Computed values

Within DD-r2SCANH, InAl2As3 in I-4m2 is found to have a calculated band gap of 2.00 eV.
CaZn$_{4}$ in I4/mmm was studied in HSE, where its calculated band gap equals 0.00 eV.
NbMo$_{7}$ in P4/mmm was studied in GGA-PBEsol, where its calculated band gap equals 0.00 eV.
B$_{2}$AsP in R3m (superlattice with a 1 + 1 repeat) was studied in r2SCAN0, where its calculated band gap equals 2.59 eV.
Experimentally, unstrained CuAlSe2 (chalcopyrite, I-42d) has a band gap of 2.7 eV (direct). chalcopyrite CuAlSe$_{2}$ in I$\bar{4}$2d (uniaxially strained by +2.25% along [110], zero transverse strain) was studied in GGA-PBEsol, where its calculated band gap equals 0.82 eV.
CaMgIn in P4/nmm (4 GPa) was studied in MS-PBEl, where its calculated band gap equals 0.00 eV.
Within GGA-PBEsol, Ge$_{2}$Si$_{3}$ in R$\bar{3}$m is found to have a calculated band gap of 0.45 eV.
Al$_{3}$B$_{4}$N$_{7}$ in R3m (2.5 GPa) was studied in rSCAN, where its calculated band gap equals 3.68 eV.
Within HSE, RbHgBiBrCl$_{5}$ in P1 is found to have a calculated band gap of 3.99 eV.
SnPb$_{3}$Ge$_{4}$ in P3m1 was studied in HSE, where its calculated band gap equals 0.00 eV.
Mg$_{2}$BeZnS$_{4}$ in R3m (fixed Mg$_{2}$BeCdS$_{4}$ cell) was studied in r2SCAN0, where its calculated band gap equals 4.80 eV.
Within HSE03+SOC, ScPdCdZn in F-43m (on the lattice of ScPdAuZn) is found to have a calculated band gap of 0.00 eV.
LaP$_{2}$O$_{4}$I in P4/mmm was studied in r2SCAN+D3(BJ)-ATM, where its calculated band gap equals 0.00 eV.
Within AM05+U, LiGdPtGe2 in I-4m2 is found to have a calculated band gap of 0.00 eV.
YW$_{5}$ in P2/m was studied in r²SCAN, where its calculated band gap equals 0.00 eV.
Cd3Zn2S4Se in R3m (-1% uniaxial strain along [11-20]) was studied in PBE0+SOC, where its calculated band gap equals 2.24 eV.